First-principles data

Hg2Zn3Se2STe2 in Cm | vdW-DF2 | energy of mixing from Hg2Zn3Se3Te2 and Hg2Zn3S3Te2 in the Cm structure: 0.179 meV/atom